First-principles data

V2RbS2O [#123], cell parameters taken from CsV2S2O / DFT (r2SCAN) / density of states within about 0.4 eV of the Fermi energy 0.302 states/eV per atom / modulus of rigidity (Hill average) 31.56 GPa / VRH Young's modulus 77.71 GPa / highest spin magnetic moment among all atomic sites 1.744 Bohr magnetons / Hill-averaged Poisson ratio 0.231 / longitudinal wave velocity of the polycrystalline aggregate 4.923 km/s
Mo2S2SeTe [#11] / AM05 / density of states within about 0.4 eV of the Fermi energy 0.316 states/eV per atom
InSb [Cmcm] / TM (remark: doubtful: it relaxed to a cell whose proportions differ from the given one's by over 8%) / density of states within about 0.4 eV of the Fermi energy 0.372 states/eV per atom
Rh2O3(II)-type Fe2O3 [#60] / DFT (PBEsol) / density of states within about 0.4 eV of the Fermi energy 0.800 states/eV per atom / spin polarization around the Fermi energy -82.07 % / highest spin magnetic moment among all atomic sites 0.858 Bohr magnetons [expt.: Fe2O3 (α, R-3c): ordered moment 4.9 μB (for Fe, 4.2 K)]
CdMg2Li9O3 [#164] / vdW-DF-cx / density of states within about 0.4 eV of the Fermi energy 0.395 states/eV per atom
SiNiGe [#62] / LAK / density of states within about 0.4 eV of the Fermi energy 0.312 states/eV per atom
Pb6Pd2Ni2Ca [#38] / DFT (PBEsol) / density of states within about 0.4 eV of the Fermi energy 0.531 states/eV per atom / modulus of rigidity (Hill average) 16.81 GPa / VRH Young's modulus 46.84 GPa / Hill-averaged Poisson ratio 0.394 / longitudinal wave velocity of the polycrystalline aggregate 2.953 km/s / polycrystalline shear wave velocity 1.237 km/s
TiZr2HfTe8 [#10] / rVV10 / density of states within about 0.4 eV of the Fermi energy 0.419 states/eV per atom
Hf3ScGe4Sb4 [P-1] / SOGGA / density of states within about 0.4 eV of the Fermi energy 0.412 states/eV per atom
Ag2Sb2MnSe6 [#15] / DFT (r2SCAN) / density of states within about 0.4 eV of the Fermi energy 0.380 states/eV per atom / spin polarization around the Fermi energy 35.67 % / highest spin magnetic moment among all atomic sites 4.141 Bohr magnetons / ΔE relative to the C2/m configuration 5.907 meV/atom
Fe2SrBa3Se9 [#156] / DFT (r2SCAN) (remark: not the ground state) / density of states within about 0.4 eV of the Fermi energy 0.495 states/eV per atom / highest spin magnetic moment among all atomic sites 3.436 Bohr magnetons
Pb6Cd2TeSSe6 [I4mm] / DFT-LDA / density of states within about 0.4 eV of the Fermi energy 0.089 states/eV per atom
Ir7Ni2Fe2Mn [#35] / hybrid DFT (HSE06) / density of states within about 0.4 eV of the Fermi energy 0.573 states/eV per atom / spin polarization around the Fermi energy 5.49 % / highest spin magnetic moment among all atomic sites 4.069 Bohr magnetons
Ni7Fe6Pt [#123] / BEEF-vdW (remark: doubtful: the average over energy may be far from the value at the Fermi level itself, and can even change the other way) / density of states within about 0.4 eV of the Fermi energy 0.865 states/eV per atom
WVB4 [#51] / r2SCAN+rVV10 / density of states within about 0.4 eV of the Fermi energy 0.423 states/eV per atom
GaCr3C2 [#194] / GAM / density of states within about 0.4 eV of the Fermi energy 0.773 states/eV per atom / spin polarization around the Fermi energy 55.20 % / highest spin magnetic moment among all atomic sites 1.869 Bohr magnetons
Al6Ni5 [#71], biaxial ε_∥ = +2%, (001) plane / hybrid DFT (HSE06) / density of states within about 0.4 eV of the Fermi energy 0.292 states/eV per atom
SnNbTi2S8 [#10], cell parameters taken from Hf2NbSnS8 / HSE06+D3(BJ) / density of states within about 0.4 eV of the Fermi energy 0.246 states/eV per atom
WNbSe5 [#11], biaxial ε_∥ = +0.8%, (100) plane / rev-vdW-DF2 / density of states within about 0.4 eV of the Fermi energy 0.234 states/eV per atom / E_strain 1.137 meV/atom / average in-plane stress (tensile positive) 1.107 GPa
MoZrTi2Se8 [#12] / r2SCAN+rVV10 / density of states within about 0.4 eV of the Fermi energy 0.308 states/eV per atom / spin polarization around the Fermi energy 50.56 % / highest spin magnetic moment among all atomic sites 1.598 Bohr magnetons
HfTiZr2O2 [Pm], Pm order with 62% unlike pairs / DFT (r2SCAN) / density of states within about 0.4 eV of the Fermi energy 0.324 states/eV per atom / energy per atom referenced to the Pm-ordered phase with 46% unlike pairs 4.848 meV/atom
WTaS2Se2 [#164] / r2SCAN+D3(BJ)-ATM / density of states within about 0.4 eV of the Fermi energy 0.325 states/eV per atom
CsCl-type CoSi, FM ordering / DFT (r2SCAN) / density of states within about 0.4 eV of the Fermi energy 0.480 states/eV per atom / spin polarization around the Fermi energy -58.60 % / highest spin magnetic moment among all atomic sites 1.001 Bohr magnetons
Nb3Si5C8 [P3m1], at 9 GPa / LAK / density of states within about 0.4 eV of the Fermi energy 0.314 states/eV per atom